[PBE+U] tetragonal WCo6Ba4O16 (space group I-4m2, tetragonal): maximum atom-resolved spin moment = 2.920 μB
[PBE] tetragonal CdHg2SeTe2 (space group I-4m2, tetragonal): average volume per atom = 35 Å^3/atom
[r2SCAN] ordered Mo0.5W0.5Te1.5S0.5, two-dimensional crystal: electron affinity = 3.9 eV
[rev-vdW-DF2] hexagonal carborundum (SiC) (space group P63/mmc, hexagonal): DOS within ~0.2 eV of EF = 0.121 states/eV per atom, structural energy difference relative to the R-3m form = 153.4 meV per atom
[PET-OMat-S (machine-learned potential)] monoclinic Ni4SiV3 (space group Pm, monoclinic): E_f = -0.2 eV/atom
[r2SCAN] monoclinic Zr2As3PS12 (space group Pm, monoclinic): unit-cell edge length a = 6.995 Å, lattice parameter b = 9.656 Å, cell length c = 7.190 Å, ρ_calc = 2.815 g cm⁻³, average distance from each atom to its closest neighbor = 2.165 Å, lattice parameter β (conventional cell) = 91.80 deg
[r2SCAN] osbornite (titanium(III) nitride): B0 = 300 GPa; vs observed: bulk modulus = 270 GPa (polycrystal, 298 K)
[r2SCAN] tetragonal MoW2Nb (space group P4mm, tetragonal): calculated bandgap = 0.0 eV